Simulation summary

compound & space group & case & functional & remark & ΔE$_{f}$ [eV] \\
\hline
ordered Ge$_{0.75}$Si$_{0.25}$ & P3m1 & neutral V$_{Ge}$ (site 6 of 6), 32-atom supercell, Ge-rich conditions & PET-MAD-S 1.6 (machine-learned potential) & - & 2.64 \\
RhAl$_{2}$ & P4/mmm & neutral N$_{i}$, 24-atom supercell, Al-rich conditions & r²SCAN+rVV10 & doubtful: it includes the strain energy of another functional's geometry & -1.43 \\
HfSSe & P3m1 & neutral Se$_{S}$, 27-atom supercell, referenced to the pure elements & MACE-MPA-0 (machine-learned potential) & doubtful: it includes the strain energy of another functional's geometry & 0.38 \\
YB6 & Pm-3m & neutral Y vacancy, 28-atom cell, Y-rich & DFT (LDA) & doubtful & 3.51 \\
InAu$_{7}$O$_{4}$ & C2/m & neutral V$_{Au}$ (site 4 of 4), 36-atom supercell, referenced to the pure elements & MACE-MPA-0 (machine-learned potential) & - & -0.47 \\
MgCd$_{2}$ZnO$_{4}$ & Pm & neutral V$_{Cd}$ (site 2 of 2), 32-atom supercell, referenced to the pure elements & vdW-DF-C09 & doubtful: it includes the strain energy of another functional's geometry & 5.46 \\
In$_{3}$GaPSb$_{3}$ & Pmm2 & neutral V$_{Ga}$, 32-atom supercell, referenced to the pure elements & MACE-MPA-0 (machine-learned potential) & - & 1.16 \\
Sr$_{2}$H$_{3}$I & P$\bar{3}$m1 & neutral V$_{H}$ (12-fold site), 24-atom supercell, referenced to the pure elements & DFT-PBEsol & doubtful: it includes the strain energy of another functional's geometry & 0.98 \\
TiAl & P-6m2 & neutral Al vacancy, 36-atom cell, Ti-rich & PET-OMat-S (machine-learned potential) & - & 1.94 \\
MoN & P6$_{3}$/mmc & neutral V$_{Mo}$ (site 2 of 2), 32-atom supercell, Mo-rich conditions & SevenNet-0 (machine-learned potential) & - & 1.02 \\
Cd$_{3}$S$_{2}$Se & P3m1 & neutral V$_{S}$ (site 2 of 2), 24-atom supercell, referenced to the pure elements & DFT-PBE & - & 2.62 \\
chalcopyrite MgSiAs$_{2}$ & - & neutral Mg$_{Si}$, 32-atom supercell, referenced to the pure elements & MACE-MPA-0 (machine-learned potential) & - & 0.49 \\
Si$_{2}$CGe & R3m & neutral Ge$_{Si}$ (4-fold site), +0.5% biaxial strain in the (0001) plane of the ordered structure, 28-atom supercell, referenced to the pure elements & DFT-PBE & - & 0.58 \\
ordered Mg$_{0.5}$Zn$_{0.5}$F$_{2}$ & Cmmm & neutral V$_{Mg}$, in-plane biaxial strain of -2%, (001)-oriented ({001} in the tetragonal setting), supercell size 24 atoms, elemental reference states & WC & doubtful: it includes the strain energy of another functional's geometry & 12.05 \\
ordered Hf$_{0.2}$Ti$_{0.8}$Se$_{2}$ & P$\bar{3}$m1 & neutral V$_{Ti}$ (site 1 of 2), 45-atom supercell, referenced to the pure elements & PBE+D3(BJ) & - & 5.91 \\
SnGe$_{2}$SiO$_{8}$ & P2 & neutral V$_{O}$ (next to 2 Ge and 1 Sn), 24-atom supercell, referenced to the pure elements & PBE+D3 & doubtful: it includes the strain energy of another functional's geometry & 3.91 \\